Calculated properties

Calculations on Cs3O4Ta (I-42m) with HSE yield a calculated band gap of 4.46 eV.
Calculations on an Ac2MgO4(100) slab (I4/mmm) (9.8-Å-thick slab) with GGA-PBEsol yield an ionization potential of 3.72 eV.
Calculations on copper at the manganese position (CuMn) in Cu2Sb-type manganese aluminum germanide (P4/nmm) (1-in-8 replacement) with r²SCAN yield a density of states within about 0.4 eV of the Fermi level of 0.365 states/eV per atom, a spin polarisation near the Fermi level of 11.03 %, a net spin moment of the cell of 17.96 μB and a largest spin moment on one atom of 2.934 μB.
Calculations on Pb substituting for Ta in L12 TaRh3 (Pm-3m) (1 in 8) with r²SCAN yield a density of states within about 0.4 eV of the Fermi level of 0.610 states/eV per atom.
Calculations on a Fe3MnNi3Pt(010) slab (Imm2) (9.0-Å-thick slab) with HISS (remark: doubtful: it includes the strain energy of another functional's geometry) yield a surface energy of 1.45 J/m2.
Calculations on a neutral lutetium-on-strontium antisite defect (LuSr) in BiLuO6Sr2 (C2/m) (simulation box of 30 atoms) with HSE (remark: doubtful: a hybrid seldom loses a moment, so this one has probably kept a false state from its start) yield a calculated widest gap near the Fermi level of 2.440 eV, a calculated gap between filled and empty levels of 0.000 eV, a net spin moment of the cell of 0.000 μB and a largest spin moment on one atom of 0.000 μB.
Calculations on a CCuNb2S2(11-20) slab (P3m1) (6.6-Å-thick slab) with r²SCAN (remark: doubtful: it includes the strain energy of another functional's geometry) yield a surface energy of 1.38 J/m2.
With HSE12, we obtain for the (100) surface of tetragonal BaO2 (I4/mmm) (9.4 Å film) an ionization potential of 4.34 eV.
With BEEF-vdW, we obtain for molybdenum at the titanium position (MoTi) (site 1 of 6) in CNTi2 (P3m1) (1-in-24 replacement) (remark: doubtful: it includes the strain energy of another functional's geometry) a substitution energy of 2.36 eV.
Calculations on Li4Na2O12W3 (P-1) with MACE-MPA-0 (machine-learned potential) yield a shear modulus (Hill average) of 11.74 GPa, a Young's modulus (Hill average) of 31.78 GPa, a highest zone-centre vibration of the computed cell of 887.2 cm⁻¹, an energy of mixing from Li2WO4 and Na2WO4 in the R-3 structure of 12.88 meV/atom, a Poisson's ratio (Hill average) of 0.354 and a longitudinal speed of sound in a polycrystal of 3.591 km/s.
Calculations on a neutral sulfur vacancy defect (VS) (next to 3 Sn) in NbS4Se2Sn2 (C2/m) (simulation box of 27 atoms) with optB88-vdW yield a density of states within about 0.4 eV of the Fermi level of 0.284 states/eV per atom.
With GGA-PBEsol, we obtain for the (110) surface of TiPd4 (I4/m) (4.4 Å film) a work function of 4.87 eV.
Calculations on a neutral potassium vacancy defect (VK) (10-fold site) in K2P3 (Fddd) (simulation box of 40 atoms) with r2SCAN+D4 yield a net spin moment of the cell of 0.991 μB and a largest spin moment on one atom of 0.085 μB.
With v2-sregTM, we obtain for Fe5Mn3 (R-3m) (remark: not the ground state; doubtful) a density of states within about 0.4 eV of the Fermi level of 1.579 states/eV per atom.
Calculations on a (0001)-oriented surface of BeO (beryllium oxide) (P6_3/m) (8.3-Å-thick slab) with DFT-LDA (remark: doubtful: it includes the strain energy of another functional's geometry) yield a surface energy of 1.49 J/m2.
Calculations on CaLa4Te5 (I4/mmm) with GGA-PBEsol (remark: without LO-TO splitting) yield a highest zone-center phonon of 180 cm-1.